Computed values

* GeAsSe, atomically thin sheet: GGA-PBE conduction band minimum below the vacuum level 3.89 eV
* HfZrSn<sub>4</sub>S<sub>12</sub>, atomically thin sheet, uniaxial strain of +4% parallel to the shortest primitive vector, no Poisson relaxation: LAK conduction band minimum below the vacuum level 5.56 eV